geikielite (MgTiO3) / r2SCAN meta-GGA / energy of formation -3.29 eV/atom; vs lab value: formation enthalpy = -1572.6 kJ/mol, or -3.2598 eV/atom (trigonal, 298 K)
WGeSi [Cm] / GGA-PBE / energy of formation -0.11 eV/atom
Ti2HfSnS8 [C222] / GGA-PBE / energy of formation -0.97 eV/atom
1T-LiTiS2 / GGA-PBE (remark: doubtful: it includes the strain energy of another functional's geometry) / energy of formation -1.45 eV/atom
TiRe2 [P63/mmc] / PET-OMat-S (machine-learned potential) / energy of formation -0.22 eV/atom
Lu3ScGa2Al2O12 [R3] / GGA-PBEsol (remark: doubtful: it includes the strain energy of another functional's geometry) / energy of formation -3.11 eV/atom
KLaC2O6 [Pmn21] / PBE+D3(BJ) (remark: doubtful: it includes the strain energy of another functional's geometry) / energy of formation -2.18 eV/atom
HfZrSe4 [C2/m] / rev-vdW-DF2 (remark: doubtful: it includes the strain energy of another functional's geometry) / energy of formation -1.38 eV/atom